{"compound": "RbFe2Te3", "space_group": "Cmcm", "method": "r2SCAN+rVV10", "heat of formation [eV per atom]": -0.47}
{"compound": "W10C9", "space_group": "R-3m", "method": "r2SCAN meta-GGA", "heat of formation [eV per atom]": -0.12}